First-principles data

According to HISS, As incorporated on the O sublattice (AsO) in α-Al2O3 (net spin moment: 0 μB for charge +5, 1 μB for charge +4) (remark: it has rearranged away from the named sites; an unsure charge correction) has a total mass-weighted distortion ΔQ (+5/+4) of 1.56 amu^½ Å and a maximum atomic displacement between charge states +5 and +4 of 0.14 Å. At the DD-r2SCAN level, the S–vacancy complex (SC–VC) in 4H-SiC (at two h-type C lattice sites, spin moment 1 μB in the +1 charge state and 0 μB in the 0 charge state) shows a total mass-weighted distortion ΔQ (+1/0) of 1.66 amu^½ Å and a maximum atomic displacement between charge states +1 and 0 of 0.27 Å. At the DFT (r2SCAN) level, the Fe–Zn complex (FeGa–ZnGa) in wurtzite GaN [P63mc] (total magnetic moment 4 μB for q = 0 and 5 μB for q = -1, metastable configuration at q = 0) shows a total mass-weighted distortion ΔQ (0/-1) of 1.02 amu^½ Å and a maximum atomic displacement between charge states 0 and -1 of 0.08 Å. At the HISS level, Pd on Mg's site in MgO [Fm-3m] (net spin 1 μB at charge +1 and 2 μB at charge 0) shows a total mass-weighted distortion ΔQ (+1/0) of 1.47 amu^½ Å and a maximum atomic displacement between charge states +1 and 0 of 0.16 Å. At the hybrid DFT (HSE06) level, the Au–O complex (Au_Si–O_i) in Si-I (net spin moment: 0 μB for charge +1, 1 μB for charge 0) shows a total mass-weighted distortion ΔQ (+1/0) of 1.48 amu^½ Å and a maximum atomic displacement between charge states +1 and 0 of 0.09 Å. According to hybrid DFT (HSE06), interstitial O near the interfaces of the Hf0.5Zr0.5O2/SiO2 stack on Si(001) (d = 0.1 Å into Si, interface 4, lower Si (001)/SiO2, q = 0: bonded to 2 Si, q = -2: bonded to 2 Si) (remark: one site in one model; one charge is only metastable; the defect moves or rebonds away from this site; not converged with the cell's size; its depth differs with its charge; this method missed its lab check; includes rebonding) has a mass-weighted distortion ΔQ (-1/-2) of 21.8 amu^½ Å. At the hybrid DFT (HSE06) level, Rh incorporated on the Ga sublattice (RhGa) in zinc blende GaP (net spin moment: 0 μB for charge +2, 1 μB for charge +1) shows a total mass-weighted distortion ΔQ (+2/+1) of 2.16 amu^½ Å and a maximum atomic displacement between charge states +2 and +1 of 0.14 Å. At the hybrid DFT (HSE06) level, W incorporated on the Al sublattice (WAl) in w-AlN (net spin moment: 2 μB for charge +1, 3 μB for charge 0) (remark: the spin is unsure) shows a total mass-weighted distortion ΔQ (+1/0) of 4.28 amu^½ Å and a maximum atomic displacement between charge states +1 and 0 of 0.29 Å. At the DFT (r2SCAN) level, Re incorporated on the Ti sublattice (ReTi) in tetragonal SrTiO3 (net spin moment: 1 μB for charge +2, 2 μB for charge +1) (remark: depends on the cell's size; may include a distortion of the host itself) shows a total mass-weighted distortion ΔQ (+2/+1) of 1.36 amu^½ Å and a maximum atomic displacement between charge states +2 and +1 of 0.07 Å. According to DFT (r2SCAN), the Ga–vacancy complex (GaZn–VO) in B4 ZnO (total magnetic moment 0 μB for q = +3 and 1 μB for q = +2, metastable configuration at q = +2) (remark: one charge is never the lowest (negative U); the pair isn't bound at some charges) has a total mass-weighted distortion ΔQ (+3/+2) of 6.35 amu^½ Å and a maximum atomic displacement between charge states +3 and +2 of 0.43 Å. At the DD-r2SCAN level, Ag incorporated on the Zr sublattice (AgZr) in monoclinic ZrO2 [P21/c] (net spin moment: 0 μB for charge -1, 1 μB for charge -2) shows a total mass-weighted distortion ΔQ (-1/-2) of 3.08 amu^½ Å and a maximum atomic displacement between charge states -1 and -2 of 0.25 Å. According to hybrid DFT (HSE06), N_O near the a-Al2O3/a-InGaZn4O7 interface (mixed Al/Ga/Zn coordination (1/2/1), 1.0 Å inside a-InGaZn4O7 from interface 1) (remark: one site in one model; includes a wider rearrangement of the stack; this method missed its lab check; includes rebonding) has a mass-weighted distortion ΔQ (+2/-1) of 21.5 amu^½ Å. At the HISS level, interstitial Ta in β-Si3N4 [P63/m] (net spin 0 μB at charge -1 and 1 μB at charge -2, in a metastable form at charge -1) (remark: one charge is never the lowest (negative U); a lower electronic state was found; the same atoms are lower as another defect) shows a total mass-weighted distortion ΔQ (-1/-2) of 1.29 amu^½ Å and a maximum atomic displacement between charge states -1 and -2 of 0.07 Å. At the HSE06+D3(BJ) level, a near-interfacial O_i defect in the a-HfO2/single-layer MoS2 heterostructure (0.2 Å into the monolayer MoS2 from interface 2, bonded to 1 Hf + 1 S at charge 0, bonded to 1 H + 2 Hf at charge -2) (remark: one site in one model; a metastable level; the defect moves or rebonds away from this site; its depth differs with its charge; this method missed its lab check; includes rebonding) shows a mass-weighted distortion ΔQ (-1/-2) of 20.3 amu^½ Å. At the hybrid DFT (HSE06) level, the Ni interstitial (Ni_i) in monoclinic HfO2 (net spin moment: 1 μB for charge +1, 0 μB for charge 0) shows a total mass-weighted distortion ΔQ (+1/0) of 10.22 amu^½ Å and a maximum atomic displacement between charge states +1 and 0 of 1.20 Å. At the DFT (r2SCAN) level, a substitutional Se impurity (SeC) in cubic diamond (C) (net spin moment: 0 μB for charge +2, 1 μB for charge +1) shows a total mass-weighted distortion ΔQ (+2/+1) of 1.52 amu^½ Å and a maximum atomic displacement between charge states +2 and +1 of 0.15 Å.